Computed values

PBE+D3(BJ) run on LiPNF [R3m], using the LiAsNF cell parameters finished: hole mass (harmonic mean over directions) = 1.378 m_e
r2SCAN run on AuBiO2 [P4mm] finished: theoretical band gap = 0.00 eV
PBEsol run on SnSi3C2Ge2 [P3m1] (remark: doubtful: it includes the strain energy of another functional's geometry) finished: energy of formation = 0.15 eV per atom
PBE run on Sn3SSe2 [Cmmm] (remark: doubtful: it includes the strain energy of another functional's geometry) finished: energy relative to the I4/mmm order = 1.225 meV/atom
PBE run on PdCuAl4 [P4/mmm] (remark: doubtful) finished: density of states within about 0.2 eV of the Fermi level = 0.622 states/eV per atom
PET-OMat-S (machine-learned potential) run on In2Ga8As5Sb5 [Cm], -1% biaxial strain in the (001) plane finished: energy relative to the unstrained cell = 1.714 meV/atom, mean in-plane stress, positive in tension = -0.987 GPa
PBE run on ordered Sc0.5Ga0.5N [P3m1] finished: static permittivity = 13.3
PBEsol run on BST50 (BaSrTi2O6) [Amm2] finished: lattice constant a = 7.838 Å, lattice constant b = 5.579 Å, lattice constant c = 5.592 Å, density = 5.660 g/cm³, mean distance to the nearest neighbour = 2.062 Å
r2SCAN run on BaCaZr2O6 [Amm2] finished: theoretical band gap = 3.92 eV
optB86b-vdW run on LiAu6Cd [P4/mmm] finished: volume = 17.2 Å³ per atom
PBE run on ordered In1.5Al0.5O3 [R3], ε_biax = -2.4% in the (10-10) plane finished: lattice constant c = 13.92 Å, density = 6.670 g/cm³, mean distance to the nearest neighbour = 1.991 Å, shortest distance from O to its first shell of neighbours = 1.893 Å, longest distance from O to its first shell of neighbours = 2.331 Å, strain normal to the (10-10) plane = 2.071 %
PET-OMat-S (machine-learned potential) run on ordered Ga1.5Al0.5O3 [R3], under uniaxial strain of +1.5% in the [0001] direction, other dimensions fixed finished: energy relative to the unstrained cell = 2.349 meV/atom, uniaxial stress, positive in tension = 4.993 GPa
MACE-MPA-0 (machine-learned potential) run on sodium lanthanum titanate (NaLaTi2O6) [P4/mmm] finished: elastic constant C44 = 86.47 GPa, Poisson's ratio (Hill average) = 0.284, longitudinal speed of sound in a polycrystal = 8.029 km/s, transverse speed of sound in a polycrystal = 4.411 km/s, elastic Debye temperature = 640.1 K
PBE+D3(BJ) run on TaMoSSe3 [P3m1], ε_biax = -2% in the (0001) plane finished: density of states within about 0.2 eV of the Fermi level = 0.452 states/eV per atom, energy relative to the unstrained cell = 12.14 meV/atom, mean in-plane stress, positive in tension = -4.827 GPa
PBE run on Sb4NCl [P3m1] finished: density of states within about 0.4 eV of the Fermi level = 0.354 states/eV per atom
MACE-MPA-0 (machine-learned potential) run on ZrSi3C2Ge2 [Cm] finished: bulk modulus = 99 GPa
r2SCAN run on Li2InPb [Fm-3m], ε_biax = +2% in the (001) plane finished: volume = 20.9 Å³ per atom
LDA run on Cu2NiSn [Fm-3m] finished: density of states within about 0.2 eV of the Fermi level = 0.435 states/eV per atom, mean Fermi velocity = 7.336 10⁵ m/s
PBEsol run on Y2CdSe4 [P3m1], 75% unlike-species pairs, P3m1 ordering finished: volume = 32.4 Å³ per atom
r2SCAN run on Cd2AgIn [F-43m] finished: lowest optical phonon at the zone centre (negative if imaginary) = 58.40 cm⁻¹
PET-OMAD-S (machine-learned potential) run on WGeSi [C2/m] finished: volume = 14.1 Å³ per atom
PET-MAD-S 1.6 (machine-learned potential) run on Ag4PbP10 [R3m] (remark: without LO-TO splitting) finished: top optical phonon = 453 cm⁻¹
GW (G0W0 from PBE) run on rock-salt CaS [Fm-3m], at 0.5 GPa finished: theoretical smallest direct gap = 5.091 eV [observed: CaS (Fm-3m) at ambient pressure: smallest direct gap 5.3 eV]
PBEsol run on ordered Si0.5Sn0.5 [R3m], ε_biax = -2% in the (0001) plane finished: lattice constant a = 4.153 Å, lattice constant c = 73.39 Å, density = 4.669 g/cm³, mean distance to the nearest neighbour = 2.563 Å, shortest distance from Sn to its first shell of neighbours = 2.562 Å, longest distance from Sn to its first shell of neighbours = 2.602 Å
PBE+D3(BJ) run on tungsten disulfide (WS2) [P6_3/mmc], ε_biax = +4.5% in the (0001) plane finished: theoretical smallest direct gap = 1.326 eV [observed: unstrained WS2 (P63/mmc): smallest direct gap 1.98 eV (300 K, A exciton transition energy, exciton binding not added)]
r2SCAN run on Sc2InAl3Cd3O12 [Cm] finished: energy of formation = -2.62 eV per atom
MACE-MPA-0 (machine-learned potential) run on Ba2SrWO6 [R-3], +1% [0001] uniaxial strain finished: volume = 16.7 Å³ per atom
PBEsol run on Sr2TiPbO6 [P4/mmm] (remark: doubtful: it includes the strain energy of another functional's geometry) finished: energy of formation = -2.44 eV per atom
PBE run on MoWN2 [P3m1], -0.5% biaxial strain in the (10-10) plane finished: density of states within about 0.4 eV of the Fermi level = 0.452 states/eV per atom, energy relative to the unstrained cell = 1.215 meV/atom, mean in-plane stress, positive in tension = -3.824 GPa
PBEsol run on MnFe2Pt4Ni5 [Pmm2], -3% [100] uniaxial strain finished: longest distance from Ni to its first shell of neighbours = 2.736 Å, mean transverse strain = 1.182 %
PBE run on CaSnSe2 [R-3m], ε_biax = +0.75% in the (11-20) plane finished: hole mass (harmonic mean over directions) = 0.276 m_e, energy relative to the unstrained cell = 0.837 meV/atom, mean in-plane stress, positive in tension = 0.677 GPa
PET-OMat-S (machine-learned potential) run on Pb3GeSn2 [P3m1] finished: volume = 37.8 Å³ per atom